When scheelite-type lutetium vanadate (space group I41/a, No. 88) is calculated with Boltzmann equation in r²SCAN, the relative coherence contribution to the lattice thermal conductivity at 300 K (BTE, r2SCAN) is 5.74 %, the ratio of maximum to minimum directional lattice thermal conductivity at 300 K from the Boltzmann transport equation with the r2SCAN functional is 1.24, the lattice thermal conductivity along the least conductive direction at 300 K (BTE, r2SCAN) is 5.42 W/mK, the average phonon broadening relative to mode frequency at 300 K from the BTE with the r2SCAN functional is 1.81 % and the κl,avg at T = 300 K (r²SCAN) is 6.3 W/mK. Experiment gives LuVO4 (zircon type, I41/amd) a thermal conductivity of 9.77 W/(m K) (along c).

We ran DFT (r2SCAN) on AgCd2AlSe4 (space group Pmn21) and found that its heat of formation is -0.75 eV/atom.

When chalcopyrite AgAlSe2 (space group I-42d) (temperature: 300) is calculated with hybrid DFT (HSE06), the BTE-predicted c-direction phonon thermal conductivity κph at 300 K in HSE06 is 1.02 W/mK.

We ran ensemble Monte Carlo (on r²SCAN's valleys corrected by HSE06) on In2SrP2 (space group P63/mmc, No. 194) and found that its electron drift velocity reduction from E_peak to 2E_peak is 40 %, its peak electron drift velocity is 1.22 10⁷ cm/s, its field required for 90% of maximum electron velocity is 9.9 kV/cm, its Monte Carlo electron mobility along the field is 1500 cm2/V·s, its field strength at which the electron drift velocity vd peaks is 13 kV/cm and its ensemble-averaged electron energy at a field strength of 100 kV/cm is 0.398 eV.

When ZnAl2O4 spinel (space group Fd-3m) is calculated with DFT (r2SCAN), the heat of formation is -2.90 eV/atom. In experiments on it, the formation enthalpy is -2071.1 kJ/mol (cubic, 298 K).

When the (1 1 0) face of cadmium pyroantimonate (Cd2Sb2O7) (space group Fd-3m, No. 227) is calculated with DFT (r2SCAN) (remark: may be polar), the surface energy γ is 1.75 J m⁻².

When Bi2SrO6 (space group P-31m, No. 162) is calculated with hybrid DFT (HSE06), the calculated energy gap is 2.92 eV. As measured, Bi2SrO6 (P-31m) has an optical gap of 1.93 eV (diffuse reflectance).

When TaSbO4 (space group Pnna, No. 52) is calculated with r²SCANh, the calculated energy gap is 4.12 eV. Measurements on TaSbO4 (phase not stated) find a band gap of 3.7 eV (powder).